{"compound": "clean α-Al2O3(0001) slab", "system": "Al atom (in CH3Al; bonded to C, and to 3 O of the surface) of reacted AlHMe2 (split into CH3Al (on O), H (on Al) and CH3 (on Al)), adsorbed at a surface density of 0.73 × 10¹⁴ per cm²", "method": "HSE06 ΔSCF on r2SCAN+rVV10 geometries", "remark": "its lab check passed, but had no case like this; its calibration, in a metal, may not carry over; other products may be lower", "core-level Al 2p3/2 binding energy (from the vacuum level of the adsorbate-free surface, calibrated to one measured line) [eV]": 78.81}